Calculated properties

N12P6SZn4 in I-43m, holes by r²SCAN+SOC → Seebeck coefficient at 600 K (doping 1e+18 per cm³) 809 μV/K, Seebeck coefficient at 600 K (doping 1e+19 per cm³) 611 μV/K, Seebeck coefficient at 600 K (doping 1e+20 per cm³) 412 μV/K, Seebeck coefficient at 600 K (doping 1e+21 per cm³) 216 μV/K
SnGeO4 in I41md, electrons by HSE06+SOC → Seebeck coefficient at 600 K (doping 1e+18 per cm³) -404 μV/K, Seebeck coefficient at 600 K (doping 1e+19 per cm³) -214 μV/K, Seebeck coefficient at 600 K (doping 1e+20 per cm³) -70 μV/K
CaNbO6Ta in P-31c, holes by HSE06+SOC → Seebeck coefficient at 600 K (doping 1e+18 per cm³) 830 μV/K, Seebeck coefficient at 600 K (doping 1e+19 per cm³) 632 μV/K, Seebeck coefficient at 600 K (doping 1e+20 per cm³) 434 μV/K, Seebeck coefficient at 600 K (doping 1e+21 per cm³) 238 μV/K
SnTe4Zr in Cmc21, holes by HSE06+SOC → Seebeck coefficient at 600 K (doping 1e+18 per cm³) 397 μV/K, Seebeck coefficient at 600 K (doping 1e+19 per cm³) 270 μV/K, Seebeck coefficient at 600 K (doping 1e+20 per cm³) 112 μV/K, Seebeck coefficient at 600 K (doping 1e+21 per cm³) 42 μV/K